Crystal; Space group; System; Theory; Remark; Result
Bi5InEu2; I4/mmm; -; DFT-r2SCAN; "not the ground state; without LO-TO splitting"; highest Γ-point phonon frequency 100 cm^-1
Cu4Sr2Ba; Immm; -; DFT-HSE06; -; formation energy per atom -0.04 eV per atom
NbC (columbium carbide); Immm; -; HISS; -; density of states within about 0.4 eV of the Fermi energy 0.270 states/eV per atom
CuAgWNb; Pmm2; -; DFT-PBEsol; -; formation energy per atom 0.39 eV per atom
ordered Ga0.2Al0.8As; I-4m2; -; vdW-DF-C09; -; directional harmonic mean hole mass ⟨1/m_h*⟩⁻¹ 0.212 mₑ
Sc6AsN5; P31m; -; DFT-PBEsol; -; formation energy per atom -1.63 eV per atom
CrNb5; Cmmm; -; DFT-PBEsol; -; atomic volume 16.5 Å³/atom
Al5SiS4; I4/m; external pressure of 8 GPa; DFT-HSE06; -; calculated energy gap 0.00 eV